Calculated properties

compound & theory & remark & log10 of the reverse rate constant in s⁻¹ at 300 °C, per site at unit coverages \\
\hline
MoO$_{2}$F$_{2}$ + B → MoO$_{2}$F + BF reaction with all species adsorbed on Mo(110) & harmonic transition-state theory on optB88-vdW//rev-vdW-DF2 & the same calculation in rev-vdW-DF2 missed its lab check on barriers; the barrier may be too low, as DFT didn't follow the whole path & 2.3 \\